Calculations on GaMg2La (space group No. 63) with DFT-r2SCAN yield an incompressibility of 48 GPa.
With r2SCAN+rVV10, we obtain for Hg7Ag2P8I6 (space group No. 12) an energy offset between the first and second valence bands of 0.27 eV.
With DFT-r2SCAN, we obtain for Ga3AuY4 (space group No. 25) an avg. Bader charge (Y) of 1.63 e, an avg. Bader charge (Au) of -2.03 e and an avg. Bader charge (Ga) of -1.50 e.
With DFT-r2SCAN, we obtain for ScCuOS (space group No. 166) a m_e* of 1.40 m_e.
With DFT-r2SCAN, we obtain for AuHf6Sb2 (space group No. 189) a ⟨V_Bader⟩(Hf) of 17.7 Å^3, a ⟨V_Bader⟩(Au) of 26.8 Å^3 and a ⟨V_Bader⟩(Sb) of 29.8 Å^3.
With DFT-r2SCAN, we obtain for 211 MAX phase chromium aluminum carbide a Cr-3d N(E_F) per eV per Cr atom of 0.78, an Al-3p N(E_F) per eV per Al atom of 0.060 and a C-2p N(E_F) per eV per C atom of 0.081.
With DFT-r2SCAN, we obtain for Ni2TaB4 (space group No. 71) an optical dielectric constant (real part, 633 nm) of 3.5 and an ε″(633 nm) of 22.
With DFT-r2SCAN, we obtain for InLiNa2F6 (space group No. 14) an effective electron mass at 21° to the [101] direction of 0.67 m_e and a m_e* perpendicular to that axis of 0.68 m_e.